First-principles data

Q: What does RPBE//rev-vdW-DF2 give for conversion of the ring species cyclo[CCHCHCHCH]* to cyclo[CCCHCHCH]* with release of H* onto Ir(100)?
A: The activation barrier from the adsorbed reactant is 0.54 eV.

Q: What does optB88-vdW//rev-vdW-DF2 give for the reaction Ru(tmm)(CO)3* → Ru(tmm)(CO)2* + CO* on Ru(10-15) precovered with 8.9 O per nm² (1.69 nm² cell, tmm: trimethylenemethane) (remark: the same calculation in rev-vdW-DF2 missed its lab check on clean surfaces' barriers; the layer rearranges into a higher form than its reference, and a lower one may exist; an adsorbed state may be short-lived; the layer has a lower arrangement that the search missed; the barrier may be far too high, as the path may not begin at the reactant's lowest pose; the search may have missed a lower arrangement of the layer)?
A: The activation barrier from the adsorbed reactant is 0.43 eV.

Q: What does rev-vdW-DF2 give for the elementary step CH₃C(O)CHC(CH₂)O* → CH₃CCHC(CH₂)O* + O* on the Al/Cu-terminated θ-CuAl₂(101) surface (remark: this method missed its lab check)?
A: The activation barrier from the adsorbed reactant is 0.59 eV.

Q: What does RPBE//rev-vdW-DF2 give for the reaction Rh(EtCp)(cod)* → Rh(cyclo[CH2CH2CHCHCH2CHCHCH])(EtCp)* + H* on Rh(111) precovered with 5.7 NH per nm² (1.57 nm² cell, cod: 1,5-cyclooctadiene) (remark: the reactant is unbound in this method, so this means little)?
A: The activation barrier from the adsorbed reactant is 1.98 eV.

Q: What does rev-vdW-DF2 give for the reaction Si2Cl6* → 2 SiCl3* on Si-terminated tetragonal MoSi2(112) precovered with 3.2 N(CH3)2 per nm² (surface cell area 1.24 nm²) (remark: this method missed its lab check on clean surfaces' barriers; DFT didn't follow the whole path; further bonds break past the saddle)?
A: The activation barrier from the adsorbed reactant is 1.67 eV and the energy of the transition state relative to the gas-phase reactant is 1.09 eV.

Q: What does r2SCAN+rVV10//rev-vdW-DF2 give for the elementary step CH₃C(CH₂)OH* + * → CH₃C(CH)OH* + H* on NiAl(100) with Al termination (remark: the same calculation in rev-vdW-DF2 missed its lab check; further bonds break past the saddle)?
A: The activation barrier from the adsorbed reactant is 1.54 eV and the energy of the transition state relative to the gas-phase reactant is -0.98 eV.

Q: What does RPBE//rev-vdW-DF2 give for the reaction MoO2(acac)2* → MoO2(CH3C(O)CC(CH3)O)(acac)* + H* on Mo(110) precovered with 14.3 Al per nm² (1.75 nm² cell, acac: acetylacetonate) (remark: the barrier may be too high, as the path starts above the reactants' lowest state)?
A: The activation barrier from the adsorbed reactant is 0.91 eV, the energy of the transition state relative to the gas-phase reactant is -1.28 eV and the energy of the transition state less that on the clean surface, both relative to the gas is 0.75 eV.

Q: What does RPBE//rev-vdW-DF2 give for the decomposition of chemisorbed or physisorbed CH₃NC to surface-bound CH₂NC and H on Al/Ru-terminated RuAl(110)?
A: The activation barrier from the adsorbed reactant is 1.16 eV.

Q: What does RPBE//rev-vdW-DF2 give for the decomposition of chemisorbed or physisorbed SiClF to surface-bound SiCl and F on Co/Si-terminated CoSi₂(110)?
A: The activation barrier from the adsorbed reactant is 0.69 eV.